Computed values

HSE06-D3(BJ)//r²SCAN+rVV10 run on hydroxylated α-cristobalite SiO2(101) with 4.9 single silanols per nm², reaction O-H* + Co(iPr-amd)2 → O-Co(iPr-amd)* + HiPr-amd (first ligand exchange; iPr-amd = N,N'-diisopropylacetamidinato), 1.63 nm² slab cell (remark: r2SCAN+rVV10 missed its lab check on barriers; a spin crossing wasn't calculated; its electronic state is in doubt) finished: energy barrier measured from the adsorbed state = -0.07 eV
r²SCAN on r²SCAN+rVV10 geometries run on amorphous La2Hf2O7, reaction La-O + NH3 → La-NH2 + H-O of one molecule with one La-O bond, at the bond with the lowest transition state found (remark: barely checked against measurements; a learned potential made the glass; probably about 0.2 eV too low, to judge by coupled cluster on molecules; the search is unsure in glasses with a metal) finished: activation energy relative to the molecule's lowest-energy state next to the bond = 0.14 eV